Calculated properties

CoSi2 [I4/mmm]
functional: GGA-PBE
density of states N(E) averaged over approximately EF ± 0.2 eV: 0.359 states/eV per atom
⟨vF⟩: 5.795 10⁵ m/s
Voigt–Reuss–Hill shear modulus: 74.11 GPa
Hill Young's modulus EH: 194.3 GPa
ΔE vs. fluorite phase: 357.4 meV per atom
measured: CoSi2 (Fm-3m): Young's modulus 160 GPa

tin zinc oxide (SnZnO₂) [#115]
functional: GGA-PBEsol
density of states N(E) averaged over approximately EF ± 0.2 eV: 0.059 states/eV per atom

tantalum niobium nitride (TaNbN₂) [#187]
functional: LDA (VWN)
density of states N(E) averaged over approximately EF ± 0.2 eV: 0.191 states/eV per atom
⟨vF⟩: 4.602 10⁵ m/s

RhCo₂Pt₃ intermetallic [#123]
functional: GGA-PBE
density of states N(E) averaged over approximately EF ± 0.2 eV: 1.339 states/eV per atom
spin polarisation near the Fermi level: -17.47 %
maximum spin magnetic moment on a single atom: 1.977 μB

CuScF2Br2 [P4mm]
functional: PBE+D3(BJ)
density of states N(E) averaged over approximately EF ± 0.2 eV: 0.161 states/eV per atom

molybdenum rhenium selenide (MoReSe₄) [#187], under 6 GPa
functional: DFT-LDA
density of states N(E) averaged over approximately EF ± 0.2 eV: 0.497 states/eV per atom

ZrTiPb₂ intermetallic [#51], uniaxial [100] strain of +1%
functional: revPBE+SOC
density of states N(E) averaged over approximately EF ± 0.2 eV: 0.511 states/eV per atom

VNi3Te8, sheet, +2.25% biaxial strain in its plane
functional: GGA-PBEsol
density of states N(E) averaged over approximately EF ± 0.2 eV: 0.643 states/eV per atom
spin polarisation near the Fermi level: 25.90 %
maximum spin magnetic moment on a single atom: 1.307 μB
energy relative to the unstrained structure: 2.508 meV per atom
mean in-plane 2D stress (positive = tensile): 0.636 N/m

W2MoSi6 [C2/m], -0.75% biaxial strain in the (001) plane
functional: GGA-PBEsol
remark: doubtful
density of states N(E) averaged over approximately EF ± 0.2 eV: 0.086 states/eV per atom

MnFeGa₂ intermetallic [#123]
functional: MS2
density of states N(E) averaged over approximately EF ± 0.2 eV: 0.597 states/eV per atom
⟨vF⟩: 3.368 10⁵ m/s
spin polarisation near the Fermi level: -55.05 %
maximum spin magnetic moment on a single atom: 2.422 μB

Si₇C₃ [#160], (0001) biaxial strain, ε = +1.5%
functional: BLYP
density of states N(E) averaged over approximately EF ± 0.2 eV: 0.123 states/eV per atom
mean biaxial stress (tension positive): 2.575 GPa

Co₅Pd intermetallic [#155]
functional: DFT-LDA
density of states N(E) averaged over approximately EF ± 0.2 eV: 0.890 states/eV per atom
spin polarisation near the Fermi level: -64.57 %
maximum spin magnetic moment on a single atom: 1.690 μB

Mo₂Ti₂Si₃Ge [#6], (001) biaxial strain, ε = -1%
functional: GGA-PBEsol
density of states N(E) averaged over approximately EF ± 0.2 eV: 0.448 states/eV per atom
energy relative to the unstrained structure: 1.786 meV per atom
mean biaxial stress (tension positive): -2.098 GPa

AuAgSn intermetallic [#160]
functional: GGA-PBE
density of states N(E) averaged over approximately EF ± 0.2 eV: 0.359 states/eV per atom

ScPb2PS6 [Fm-3m], at 4 GPa
functional: GGA-PBEsol
density of states N(E) averaged over approximately EF ± 0.2 eV: 0.412 states/eV per atom

ZnRuP2 [R3m], +0.8% biaxial strain in the (0001) plane
functional: AM05
density of states N(E) averaged over approximately EF ± 0.2 eV: 0.744 states/eV per atom
⟨vF⟩: 3.626 10⁵ m/s

zirconium molybdenum nitride (ZrMo₃N₄) [#164], under 6 GPa
functional: rev-vdW-DF2
density of states N(E) averaged over approximately EF ± 0.2 eV: 0.383 states/eV per atom

In4NPAs2 [P-42m]
functional: WC
remark: doubtful
density of states N(E) averaged over approximately EF ± 0.2 eV: 0.078 states/eV per atom

zirconium tantalum niobium nitride (Zr₂TaNbN₄) [#25], (001) biaxial strain, ε = -1%
functional: GGA-PBEsol
density of states N(E) averaged over approximately EF ± 0.2 eV: 0.317 states/eV per atom
energy relative to the unstrained structure: 4.633 meV per atom
mean biaxial stress (tension positive): -6.561 GPa

potassium aluminum niobium oxide (KAlNb₂O₆) [#123]
functional: optB86b-vdW
density of states N(E) averaged over approximately EF ± 0.2 eV: 0.208 states/eV per atom

cobalt platinum nickel germanide (CoPt₂NiGe₄) [#6], uniaxial [100] strain of -0.8%
functional: LAK
density of states N(E) averaged over approximately EF ± 0.2 eV: 0.349 states/eV per atom

Ni₂Cu₅ intermetallic [#12], under biaxial strain of -3% in the (001) plane, other dimensions fixed
functional: PW91
density of states N(E) averaged over approximately EF ± 0.2 eV: 0.552 states/eV per atom
energy relative to the unstrained structure: 25.26 meV per atom
mean biaxial stress (tension positive): -13.26 GPa

Ti₄In₂CO [#164], (0001) biaxial strain, ε = -0.5%
functional: PBEsol+U
density of states N(E) averaged over approximately EF ± 0.2 eV: 0.506 states/eV per atom

V2SSe3 [P3m1]
functional: LDA (VWN)
density of states N(E) averaged over approximately EF ± 0.2 eV: 0.792 states/eV per atom
spin polarisation near the Fermi level: -14.75 %
maximum spin magnetic moment on a single atom: 0.475 μB

AlBNSb [#156]
functional: LAK
density of states N(E) averaged over approximately EF ± 0.2 eV: 0.069 states/eV per atom

Co₃Pt₂Ni₃ intermetallic [#115], (001) biaxial strain, ε = +2%
functional: DFT-LDA
density of states N(E) averaged over approximately EF ± 0.2 eV: 1.310 states/eV per atom
spin polarisation near the Fermi level: -59.87 %
maximum spin magnetic moment on a single atom: 1.739 μB

rock salt ScBi [#225]
functional: GGA-PBEsol
density of states N(E) averaged over approximately EF ± 0.2 eV: 0.193 states/eV per atom
⟨vF⟩: 6.271 10⁵ m/s
Voigt–Reuss–Hill shear modulus: 34.05 GPa
Hill Young's modulus EH: 87.14 GPa
C11: 151.4 GPa
C12: 23.17 GPa

1T-RhTe2 [P-3m1]
functional: GGA-PBE
density of states N(E) averaged over approximately EF ± 0.2 eV: 0.566 states/eV per atom
⟨vF⟩: 5.979 10⁵ m/s
intraband plasma frequency ωp (isotropic average): 5.040 eV
ωp (basal plane): 5.504 eV
Drude plasma energy ħω_p along the c axis: 3.951 eV
product of resistivity and electron mean free path, averaged over directions: 13.11 10⁻¹⁶ Ω m²

tantalum vanadium sulfide (TaVS₅) [#107], lattice fixed to that of TaNbS₅
functional: DFT-LDA
density of states N(E) averaged over approximately EF ± 0.2 eV: 0.623 states/eV per atom
maximum spin magnetic moment on a single atom: 0.000 μB

In [#191]
functional: GGA-PBE
density of states N(E) averaged over approximately EF ± 0.2 eV: 0.512 states/eV per atom

WNb intermetallic [#65]
functional: optB86b-vdW
density of states N(E) averaged over approximately EF ± 0.2 eV: 0.623 states/eV per atom
⟨vF⟩: 7.526 10⁵ m/s

perovskite-type Mn₄C [#221], under biaxial strain of -3% in the (111) plane, other dimensions fixed
functional: TPSS
remark: doubtful
density of states N(E) averaged over approximately EF ± 0.2 eV: 0.695 states/eV per atom
spin polarisation near the Fermi level: 44.10 %
maximum spin magnetic moment on a single atom: 3.267 μB